H-covered Si(100)-p(2×1) with all dimers doubly occupied (one H per dimer Si), surface Si atom (bonded to H and 2 Si, and to C of the adsorbate; 0.1 Å above the adsorbate-free surface's top heavy atom; one of 2 alike) beside reacted C2H2 (inserted into a surface Si-Si bond), coverage 0.85 × 10¹⁴ cm⁻² by r2SCAN on r2SCAN+rVV10 geometries (remark: other products may be lower) → ground-state QTAIM charge of Si 1.35 e, QTAIM charge of Si in the presence of the core hole, including the hole's charge 0.09 e